Simulation summary

compound	symmetry	system	theory	remark	result
Tl$_{2}$TiO$_{5}$	Pnma	-	r²SCAN	-	electronic permittivity by r2SCAN 6.35
Ru$_{4}$Pt$_{2}$Ga$_{7}$(001) slab	I4/mmm	-	r²SCAN	-	surface energy 1.18 J/m2
K$_{2}$Ba$_{6}$Ge$_{4}$Te$_{5}$	C2	-	HSE	-	computed least direct gap 1.58 eV; computed band gap with spin-orbit coupling 1.51 eV
filled skutterudite BaIr$_{4}$As$_{12}$	-	-	r2SCAN+rVV10	-	density 9.38 g/cm³; energy above competing phases 55 meV/atom; cohesive energy 4.63 eV/atom; states at Fermi level 0.55 per eV per atom
Nb24O25	P4/mmm	-	r²SCAN	-	bulk modulus 256 GPa
Ag$_{5}$Fe$_{4}$Ga$_{3}$Se$_{12}$	I$\bar{4}$	-	r²SCAN	-	volume 24.3 Å³/atom
NaLiAc2O2Te2	Pccm	-	r2SCAN+rVV10	-	formation energy -2.48 eV/atom
Li$_{2}$Cr$_{2}$O$_{7}$ (lithium dichromate)	P$\bar{3}$	-	r2SCAN+rVV10	-	formation energy -1.93 eV/atom
Mg16TcAs7N24	Pm	-	r2SCANh	-	volume 12.0 Å³/atom
Ta$_{5}$Te$_{4}$(110) slab	I4/m	slab: large	r²SCAN	relaxed again to a c axis 13% longer than its try's	adsorption energy of H by r2SCAN -0.16 eV; adsorption energy of N by r2SCAN 0.00 eV; adsorption energy of H less that of N by r2SCAN -0.15 eV
Sr$_{7}$Pt$_{8}$GaOF$_{47}$	P1	-	r2SCAN0	-	volume 14.8 Å³/atom
BaCaNi$_{3}$Ge$_{2}$(001) slab	Pmma	-	RPBE	-	adsorption energy of CH3 by RPBE 0.38 eV